Computed values

compound & system & theory & remark & result \\
\hline
one adsorbed Ni atom on an Mg(0001) substrate & - & transition-state theory on RPBE with r2SCAN+rVV10's prefactor & the same calculation in r2SCAN+rVV10 missed its lab check on barriers; the adatom is metastable, as it's lower once it enters or rearranges the surface; only a scale, as the barrier is under 3 kT & hopping rate per path in the easiest direction at 25 °C 2.1e+11 s⁻¹; hopping rate per path in the easiest direction at 100 °C 3.5e+11 s⁻¹; hopping rate per path in the easiest direction at 250 °C 6.1e+11 s⁻¹; hopping rate per path in the easiest direction at 400 °C 8.4e+11 s⁻¹ \\
gaseous CoCp(PF3) & name: (cyclopentadienyl)(trifluorophosphine)cobalt & ωB97M-V without VV10//ωB97X-D3(BJ) & - & electric dipole moment 1.21 D \\